Calculated properties

According to DFT (r2SCAN), the titanium tantalum niobium nitride Ti₂₆Ta₃Nb₃N₃₂ in R3m, rhombohedral has a bulk modulus B0 of 302 GPa.
At the DFT (r2SCAN) level, BiGa₂AsO₆ in R3, rhombohedral shows a bulk modulus B0 of 43 GPa.
At the DFT (r2SCAN) level, the potassium nickel tin selenide K₂NiSnSe₄ in I4/mcm, tetragonal shows a bulk modulus B0 of 25 GPa.
At the DFT (r2SCAN) level, the titanium tantalum niobium carbide TiTaNbC₃ in Imm2, orthorhombic shows a bulk modulus B0 of 305 GPa.
At the r2SCAN+U level, SrY5V6O24 in I-4m2 shows a bulk modulus B0 of 126 GPa.
According to r2SCAN+rVV10, KBiTeS in P21/m has a bulk modulus B0 of 34 GPa.
According to DFT (r2SCAN), CdNiGe₂O₆ in C2/c, monoclinic has a bulk modulus B0 of 127 GPa.
According to DFT (r2SCAN), the iron copper silicide Fe₇Cu₆Si₃ in P4/mmm, tetragonal has a bulk modulus B0 of 178 GPa.
According to DFT (PBEsol), BaGeN₂ in Cmce, orthorhombic has a bulk modulus B0 of 95 GPa.
According to r2SCAN+rVV10, Be₃Se₂S in Imm2, orthorhombic has a bulk modulus B0 of 87 GPa.
According to DFT (r2SCAN), Pb3Ru3O10 in P-3m1 has a bulk modulus B0 of 150 GPa.
At the DFT (r2SCAN) level, the calcium cadmium oxide Ca₇CdO₈ in P4/mmm, tetragonal shows a bulk modulus B0 of 120 GPa.
At the DFT (r2SCAN) level, Ti2Mo2MnAlSi2 in I4/m shows a bulk modulus B0 of 169 GPa.
According to DFT (r2SCAN), CsGaTeS in C2/c has a bulk modulus B0 of 20 GPa.
At the r2SCAN+U level, Magnéli phase Ti₆O₁₁ in P-1, triclinic shows a bulk modulus B0 of 192 GPa.
At the DFT (r2SCAN) level, LaMo₆Se₄S₄ in P1, triclinic shows a bulk modulus B0 of 80 GPa.